Calculated properties

Within r2SCAN meta-GGA, Ga₃Zn₃Ti₂ [Pmmm] is found to have a zz component of the Ti electric-field-gradient tensor in its principal axis system of -0.20 ×10²¹ V/m², an EFG asymmetry (Ti) of 0.98, a magnitude of the Ti quadrupole coupling constant of 1.20 MHz and a highest nuclear quadrupole resonance frequency of titanium of 0.230 MHz. FeCeBr₆ [P3̄1m] was studied in r2SCAN+U+rVV10 shifted to the HSE06 gap, where its ordinary refractive index at 589 nm equals 2.24 and its refractive index at 589 nm for light polarized along c equals 3.02. Ga₆Ag₅Mg [C2/m] was studied in r2SCAN meta-GGA, where its bulk resistivity times mean free path along the axis where the product is largest equals 14.1 ×10⁻¹⁶ Ω m². Y₈C₃Se₃S [R3̄m] was studied in r2SCAN meta-GGA, where its nearest-neighbour Y–C distance equals 2.53 Å, its nearest-neighbour Y–S distance equals 2.73 Å and its nearest-neighbour Y–Se distance equals 2.91 Å. RbPb2PuO6 [R3] was studied in r2SCAN meta-GGA, where its V/N equals 18 Å³ per atom. Within r2SCAN+rVV10, AuAg₄Te₅ [I4/m] is found to have a real part ε1 of the complex permittivity for 633 nm light of -8.3 and an imaginary dielectric function ε2(633 nm) of 3.5. Within r2SCAN meta-GGA, PtNi₃Ca₂Si₄ [P4̄m2] is found to have an unscreened intraband plasma energy of 4.59 eV, a smallest principal value of unscreened ħω_p of 2.43 eV, a position of the lowest plasmon resonance of 17.03 eV, a −ε1/ε2 at 633 nm of 0.45, a solar absorptance at zero transmittance of 36 % and a luminous transmittance T_lum for a 10 nm thin film of 36 %. K2GeO2 [P-1] was studied in r2SCAN meta-GGA, where its electron effective mass along a direction 7° from [11̄1̄] equals 0.58 m_0, its electron effective mass along a direction 19° from [11̄1] equals 1.3 m_0 and its electron effective mass along a direction 19° from [111̄] equals 2.5 m_0. Within r2SCAN meta-GGA, NpLa₃O₄Cl₄ [P4mm] is found to have a mn* parallel to the (001) plane of 2.1 m_0 and an effective mass of electrons along the crystallographic c axis of 21 m_0. Within r2SCAN meta-GGA, Ba2PtNpO6 [C2/m] is found to have a ΔE to next VB (same spin) of 0.29 eV. LiMg2ScS4 [P2/m] was studied in r2SCAN meta-GGA, where its nearest-neighbour Li–S distance equals 2.56 Å, its nearest-neighbour Sc–S distance equals 2.56 Å and its nearest-neighbour Mg–S distance equals 2.58 Å. Within r2SCAN meta-GGA, SnZr₃Sc [P1̄] is found to have an elastic stiffness constant C44 of 31.8 GPa, an elastic stiffness constant C55 of 29.9 GPa, an elastic stiffness constant C66 of 39.9 GPa, an elastic stiffness constant C14 of 2.7 GPa, an elastic stiffness constant C15 of 1.5 GPa and an elastic stiffness constant C16 of 0.7 GPa.